Computed values

[PBEsol] ordered Sc₀.₇₅Al₀.₂₅N (space group Cmmm, No. 65), +1.6% biaxial strain in the (001) plane, other dimensions held (remark: without LO-TO splitting): top zone-centre optical mode = 667 cm⁻¹
[PET-OMat-S (machine-learned potential)] InBi2FeO6 (space group R3) (remark: without LO-TO splitting): top zone-centre optical mode = 590 cm⁻¹
[PBEsol] AlAsO₄ (space group I4̄, No. 82), -3% uniaxial strain along [001] (remark: without LO-TO splitting): top zone-centre optical mode = 947 cm⁻¹
[PBE] TiSiC₂ (space group P3m1, No. 156), -1% biaxial strain in the (0001) plane (remark: without LO-TO splitting): top zone-centre optical mode = 722 cm⁻¹